First-principles data

* ZnTe, nearest-neighbor P_Te–Al_Zn pair, q = 0, C3v: DFT (r2SCAN) (remark: the defect has a further local mode, which wasn't calculated; further local modes may be missing) bond length r(Al–P) at the defect centre (64-site cell, one-point Brillouin-zone sampling) 2.346 Å, net μ_spin 0 Bohr magnetons